Calculated properties

crystal & space group & system & method & remark & result \\
\hline
Gd2AsN & P4/mmm & - & TASK & - & net spin moment 3.50 Bohr magnetons per atom \\
NbRuB & #189 & - & MS1 & - & electronic DOS in a window of about ±0.2 eV centered on the Fermi energy 0.602 states/eV per atom \\
NbMo & #227 & keeping the VMo lattice & LAK & - & theoretical E$_{gap}$ 0.00 eV \\
TaRhCo & P63/mmc & +3% biaxial strain in the (0001) plane & HSE & - & electronic DOS in a window of about ±0.2 eV centered on the Fermi energy 0.721 states/eV per atom; E$_{strained}$ − E$_{unstrained}$ 41.69 meV/atom; mean in-plane stress σ$_{∥}$ (positive = tensile) 15.48 GPa \\
SrHSI & P63mc & - & HLE16 & - & relative permittivity ε$_{r}$ (electronic contribution, averaged over directions) 2.786; directionally averaged long-wavelength refractive index 1.669; optical anisotropy Δn (n$_{e}$ − n$_{o}$) -0.036 \\
ordered Cs$_{0.5}$Rb$_{0.5}$BrF & #107 & - & GGA-PBEsol & - & single-crystal elastic constant C33 59.12 GPa; single-crystal elastic constant C44 4.11 GPa; Poisson's ratio (Voigt–Reuss–Hill average) 0.332; speed of sound (longitudinal, polycrystalline) 2.727 km/s; transverse wave speed c$_{T}$ in a polycrystalline solid 1.367 km/s; Debye temperature from elastic wave velocities 149.9 K \\
Tl$_{3}$BiTe$_{4}$ & #139 & - & PET-OMat-S (machine-learned potential) & - & lowest zone-center optical phonon frequency (negative if imaginary) -53.15 cm-1 \\
In$_{2}$AlGaN$_{3}$Sb & #8 & - & TPSS & doubtful & electronic DOS in a window of about ±0.2 eV centered on the Fermi energy 0.243 states/eV per atom \\